DFT results

When BPS4 (I-4) is calculated with RPBE (remark: doubtful: it includes the strain energy of another functional's geometry), the heat of formation is -0.17 eV/atom.

We ran optB88-vdW on a (100) slab of orthorhombic GeSc2Se2Te2 (Imm2, no. 44) (thickness t = 5.6 Å) and found that its calculated band gap Eg is 0.64 eV.

Experimentally, Fe (Fm-3m) has a = 3.59 Å (γ, fcc). Experimentally, Fe (Im-3m) has a density of 7.86 g/cm³ (pure). When cubic Fe (Fm-3m, no. 225) is calculated with PBEsol (remark: doubtful), the cell length a is 3.405 Å, the volumetric mass density is 9.393 g/cc, the mean nearest-neighbour (NN) spacing is 2.408 Å and the minimum atomic pair distance r_min is 2.408 Å.

We ran Stillinger-Weber (force field) on trigonal Cd6Se2STe3 (P31m, no. 157) and found that its GH is 24.99 GPa, its VRH-averaged elastic modulus E is 63.86 GPa, its frequency of the highest optical mode at Γ in the computed cell is 333.9 cm^-1, its energy of mixing ΔE_mix (reference states: Cd2STe and Cd2SeTe, both in space group P3m1) is -0.645 meV/atom, its ν_VRH is 0.278 and its longitudinal sound speed in the polycrystalline material is 3.770 km/s.

We ran MACE-MPA-0 (machine-learned potential) on Te on the As site (TeAs) in monoclinic K2Mg2SbAs (C2/c, no. 15) (site fraction 1/4) and found that its substitutional energy is -0.54 eV.

When ZnCdF4 (Cmmm) is calculated with GLLB-SC, the calculated band gap Eg is 6.02 eV.

We ran PBE on a free-standing 2D crystal of Janus PtSSe (1-layer-thick film) (remark: doubtful: it includes the strain energy of another functional's geometry) and found that its heat of formation is -0.36 eV/atom.

When a (110) slab of tetragonal MgCdS2 (P4/mmm, no. 123) (thickness t = 13.3 Å) is calculated with PBE (remark: doubtful: it includes the strain energy of another functional's geometry), the surface energy γ is 0.27 J m-2.